DFT results

With PBEsol on rescaled r²SCAN geometries, we obtain for cleavage through a sheet of Ge on Cu sites in the (111) plane of Cu (Fm-3m) (4.52 Ge per nm² or 1 per 4 primitive cells of the plane, neutral cell, cut between atomic planes 2.06 Å apart) (remark: not checked against measurements) a change in the rigid work of separation per Ge atom (from the pure crystal's) of -0.77 eV, a peak traction (in rigid separation, estimated at r2SCAN's peak opening) of 20.4 GPa and a relative change in the peak traction (from the pure crystal's, estimated at r2SCAN's peak opening) of -13.9 %.